crystal, space group, case, theory, remark, result
amorphous phase of InGaZnO4 (270 K/ps quench), -, "12 O atoms (those within 4 Å of the defect) at an O vacancy (charge +2; the missing O was bonded to 2 In and 2 Zn; nearest metals In at 2.2 Å, In at 2.4 Å, Zn at 2.7 Å, Zn at 2.9 Å and Zn at 3.1 Å)", DFT (r2SCAN), "not checked against measurements; a learned potential made the glass; without the cell's charged background, about 0.2 eV higher per unit of positive charge", average initial-state O 1s core-level binding energy shift relative to the same atoms in the defect-free structure 0.26 eV
monoclinic hafnium(IV) oxide, "P21/c, no. 14", "Ru at the Hf position, net spin 1 μB at charge -3 and 0 μB at charge -4, in a metastable form at charge -3", HISS, "one charge is never the lowest (negative U); a lower electronic state was found; the carrier changes its orbital on the way; one vibration describes it poorly; such barriers missed their lab check, and real ones can be far lower", "electron capture barrier Eb (classical, CCD, initial charge state q = -3) 0.33 eV; electron capture barrier from Marcus theory (initial charge state -3) 0.14 eV"
"Be-doped InAs (F-43m, 5.6×10²⁰ cm⁻³, 3.12% of In sites substituted)", -, "periodic array of neutral dopants, at the undoped r2SCAN+rVV10 lattice, no spin-orbit coupling", DFT (r2SCAN), the same calculation in HSE06 missed its lab check, computed doping-induced band gap change between the host-like band edges 0.039 eV
hydrogenated amorphous silicon carbide (SiC:H) with 42% H (modelled as Si40C44H60), -, "reaction Si-Si + HF → Si-F + H-Si of one molecule with one Si-Si bond, at one 2.21 Å bond picked as typical, with the attacked Si bonded to 1 H, 2 C and 1 Si, and the leaving Si to 3 C and 1 Si at angles of 88°, 100° and 115° to the bond, in the product", r2SCAN+rVV10, the glass is a bond-switching model; other bonds change too; the attacked bond doesn't fully break, interatomic distance between the attacked and leaving silicon atoms 2.69 Å; Si–F_mol distance at the attacked Si 1.63 Å; separation of the migrating hydrogen from the molecule-derived fluorine 5.26 Å; distance between the leaving Si and the transferred H 1.46 Å
RuF2* → RuF* + F* on the Al-terminated RuAl(100) surface, -, -, optB88-vdW//rev-vdW-DF2, "the same calculation in rev-vdW-DF2 missed its lab check; the barrier may be too low, as DFT didn't follow the whole path; an earlier saddle may be higher", energy barrier for the surface reaction from the adsorbed initial state 0.17 eV
amorphous In-Ga-Zn-O (In:Ga:Zn = 3:1:1), -, "In atom (bonded to 6 O at 2.05 to 2.47 Å), defect-free, quenched sample 1", r2SCAN with semicore states, "such values missed their lab check, which had only other elements; a learned potential made the glass", QCC C_Q for In-115 307 MHz
gaseous SiMe3(CH2Ph), -, name: (benzyl)trimethylsilane, r2SCAN-D4//ωB97X-D3(BJ), not checked against measurements, vertical ionisation energy (VIE) 8.09 eV; ionization energy (adiabatic) 7.69 eV
amorphous-phase Hf2Si2O5N2, -, "reaction Hf-O + HF → Hf-F + H-O of one molecule with one Hf-O bond, at one 2.02 Å bond picked for a low transition state, with the attacked Hf bonded to 6 O, and the leaving O to 2 Hf at an angle of 104° to the bond", rev-vdW-DF2 on r2SCAN+rVV10 geometries, the same calculation in r2SCAN+rVV10 missed its lab check on reaction energies; a learned potential made the glass; other bonds change too; the search is unsure in glasses with a metal; the molecule falls apart with no barrier; the attacked bond doesn't fully break; includes a lasting rearrangement of the glass, "reaction energy ΔE referenced to the isolated molecule and the bare glass, negative if favorable -1.79 eV"